With DFT-HSE06, we obtain for a complex of a vacant Ga site and Ca at the Ga position in wurtzite gallium nitride (space group P6₃mc) (total spin moment of 1 μB in the -1 charge state and 2 μB in the -2 charge state, with a metastable structure in the -2 charge state) (remark: one charge is never the lowest (negative U); the pair isn't bound at some charges) a double acceptor level (-1/-2) above Ev of 3.09 eV and a double acceptor level (-1/-2) below Ec of 0.12 eV.

With r2SCAN on HSE06 geometries, we obtain for a complex of Y at the Hf position and Ti at the Hf position in hafnon (hafnium silicate) (charge 0, spin 1/2, about C1 symmetry, nucleus: Ti with 8 O at 1.96 to 2.57 Å, part of the defect, 2.18 Å from the atom with the most spin) (remark: transition-metal guests' couplings missed their lab check; in a test radical the isotropic part was over 25% off the all-electron value) a ⁴⁷Ti Fermi contact term a_iso of 4.88 MHz and an A_dip(⁴⁷Ti) (A∥ = A_iso + 2A_dip) of 0.17 MHz.

With DFT-r2SCAN, we obtain for an O atom (bonded to 3 Ga; 1.91 Å from the defect) at interstitial H (charge +1; as a hydroxyl; nearest metals Ga at 2.5 Å, Ga at 2.5 Å, Ga at 2.6 Å, Ga at 2.8 Å and Ga at 2.8 Å) in Ga₂O₃ in the amorphous state (remark: such values missed their lab check; a learned potential made the glass) a NQCC C_Q for ¹⁷O of 5.28 MHz and a quadrupolar asymmetry parameter ηQ of 0.40.

With DFT-PBEsol, we obtain for the band of the Ge-H stretch of GeH3 bonded to Si (the higher in wavenumber of 2 such; one mode per cell) at the reacting site after the step GeH4(g) → GeH3* + H* (at the two atoms of one dimer (bare Si and bare Sn)) on silicon (001) (clean, 2x1 reconstruction) (slab model with a cell area of 2.4 nm²) (remark: not checked against measurements; the product may have lower forms; rough, from few k-points) a sum of the two in-plane components of the infrared intensity per cell of 26 km/mol.

Calculations on a bilayer of GaSe-type GaInSe2 (Se-In-Ga-Se from the bottom) on GaSe-type GaInSe2 (Se-Ga-In-Se from the bottom) midway between AbbA BccB and AbbA CaaC stacking (bottom-up stacking notation, uppercase anions) with rev-vdW-DF2 (remark: not checked against measurements; sensitive to the choice of valence shells) yield a stacking energy relative to AbbA BccB of 15.86 meV per unit cell and a distance from the top atomic plane of the lower layer to the bottom atomic plane of the upper layer of 3.196 Å.

Calculations on a complex of N at the O position and Ca at the Al position in alpha-alumina (space group R3̄c) (ground-state structure at each charge state q) with DFT-HSE06 (remark: the pair may not be bound; not checked against measurements) yield a lowest eigenvalue of the elastic dipole tensor in charge state -2, with the Fermi level at the VBM (positive for lattice expansion) of 10.9 eV, a second-largest principal value of the elastic dipole tensor Pij at q = -2 with the Fermi level at the valence band edge (positive sign for expansion) of 36.1 eV and a most positive principal value of the elastic dipole tensor for charge state -2, Fermi level pinned at the VBM (positive for an expansive defect) of 37.0 eV.

With LAK ΔSCF on r2SCAN geometries, we obtain for an O atom (neighbours Zn at 1.91 Å (which has 3 O), Zn at 1.93 Å (4 O), Zn at 2.02 Å (4 O), Zn at 2.03 Å (4 O)) in amorphous In-Zn-O with In:Zn = 1:5 (pristine structure from quench run 4) (remark: not checked against measurements; a learned potential made the glass) a core-electron binding energy shift ΔCEBE of O 1s from the O mean in the defect-free film of 0.22 eV.

Calculations on the reaction H2O* + O* → 2 OH* on Al/Co-terminated CoAl(110) precovered with 6.6 AlCl per nm² (0.91 nm² cell) with harmonic transition-state theory on optB88-vdW//rev-vdW-DF2 (remark: the same calculation in rev-vdW-DF2 missed its lab check on clean surfaces' barriers; an adsorbed state may be short-lived) yield a log₁₀(k1/s⁻¹), forward step, per site with θ = 1 for each adsorbed reactant, T = 200 °C of 11.3, a log₁₀(k1/s⁻¹), forward step, per site with θ = 1 for each adsorbed reactant, T = 300 °C of 11.5 and a log₁₀(k1/s⁻¹), forward step, per site with θ = 1 for each adsorbed reactant, T = 400 °C of 11.5.